First-principles data

According to MACE-MPA-0 (machine-learned potential), NbSe (space group No. 187) has an E$_{f}$ of -0.68 eV per atom. At the HSE06 level, Ti4CP2N (space group P-3m1) (remark: doubtful: it includes the strain energy of another functional's geometry) shows an E$_{f}$ of -1.35 eV per atom. At the PET-OMat-S (machine-learned potential) level, InAl2NAs2 (space group Cm) shows an E$_{f}$ of -0.40 eV per atom. According to RPA@r2SCAN, KGaH$_{4}$ (space group No. 216) has an E$_{f}$ of -0.19 eV per atom. According to RPA@PBEsol, YFe2P2 (space group I4/mmm) (remark: doubtful: it includes the strain energy of another functional's geometry) has an E$_{f}$ of -0.96 eV per atom. At the BEEF-vdW level, TiMoReS$_{6}$ (space group No. 8) shows an E$_{f}$ of -0.91 eV per atom. According to r2SCAN+D3(BJ), SrTe$_{2}$O$_{6}$ (space group No. 146) has an E$_{f}$ of -1.58 eV per atom. According to HSE06, In$_{2}$GaBSb$_{2}$P$_{2}$ (space group No. 25) has an E$_{f}$ of 0.02 eV per atom.